Calculated properties

compound; system; functional; remark; electric quadrupole coupling constant C_Q of the O-17 nucleus [MHz]
non-crystalline InGaZnO4 formed by cooling at 3 kelvin per picosecond; "O atom (bonded to 3 In and 1 Ga; 3.81 Å from the defect) at an O vacancy (charge +2; the missing O was bonded to 2 In, 1 Ga and 1 Zn; nearest metals Zn at 2.0 Å, In at 2.4 Å, Ga at 2.6 Å, In at 2.8 Å and Zn at 3.2 Å)"; HSE06 on r2SCAN geometries; "such values missed their lab check; a learned potential made the glass"; 2.40